Formula  System  Functional  Shortest bond from adsorbate F to surface Ge [angstrom]  Shortest bond from adsorbate F to surface H [angstrom]
F2/Ge(100)-(2×1)-H (one H bonded to each dimer atom)  coverage 0.78 per nm², reacted: split into HF (with H from the surface, unbound) and F (on Ge), 1 F-F bond opened  r2SCAN+rVV10  1.81  0.95